First-principles data

We ran GGA-PBEsol on ordered Mg2Sn0.5Si0.5O4 in C2/m, monoclinic and found that its formation energy is -2.57 eV per atom.
When ordered In0.75Ga0.25Te0.25Se0.75 in P3m1, trigonal (uniaxially strained by -1% along [0001]) is calculated with PBE+D3(BJ), the mean transverse strain is 0.147 %.